First-principles data

When an erbium-on-silicon substitution in hafnon (HfSiO4) is calculated with r²SCAN, the unpaired electrons outside 4f shells (charge +3) is 0.0, the unpaired electrons outside 4f shells (charge +2) is 1, the unpaired electrons outside 4f shells (charge +1) is 0.0, the unpaired electrons outside 4f shells (charge 0) is 1 and the unpaired electrons outside 4f shells (charge -1) is 0.0.